rhombohedral In2Al2PSb3 (R3m, no. 160) / AM05 / enthalpy of formation -0.10 eV/atom
tetragonal NbSbP2O10 (P4mm, no. 99) / HSE06 hybrid DFT / calculated band gap Eg 3.30 eV
rhombohedral MgTiN2 (R-3m, no. 166) / B3PW91 / calculated band gap Eg 1.73 eV
tetragonal SrRh2As2 (I4/mmm, no. 139) / r2SCAN meta-GGA / lowest optical-branch frequency at the BZ center (negative for an imaginary mode) 94.79 1/cm
rhombohedral Ge3C4 (R3m, no. 160) / r2SCAN meta-GGA / calculated band gap Eg 0.00 eV
orthorhombic Au3Pd (Pmm2, no. 25) / r2SCAN meta-GGA / density 17.16 g/cm^3 / ⟨dNN⟩ 2.830 Å / lattice constant a 2.889 Å / b-axis length 4.769 Å / c lattice constant 4.898 Å / Pd-site bond length averaged over the 12 nearest neighbours 2.877 Å
tetragonal Li2MgZnAs2 (P-4m2, no. 115), 1 + 1 superlattice / PET-OMat-S (machine-learned potential) / volume per atom 18.8 Å^3/atom
orthorhombic La2Ga3C (Imm2, no. 44) / HSE06 hybrid DFT / density of states within about 0.2 eV of the Fermi energy 0.351 states/eV per atom
tetragonal MgCdCu (P4/nmm, no. 129) / DFT (PBEsol) / incompressibility 67 GPa
ScIn3AlN5 (R3m), +3% uniaxial strain along [1-100], other dimensions held / r2SCAN+D3(BJ) / calculated direct band gap 0.735 eV
tetragonal BaCaH2N2 (I41md, no. 109) / PET-OMAD-S (machine-learned potential) / highest Γ-point phonon frequency of the simulation cell 3240 1/cm
tetragonal Mg2TaIn (P4/mmm, no. 123) / PET-OMat-S (machine-learned potential) / incompressibility 76 GPa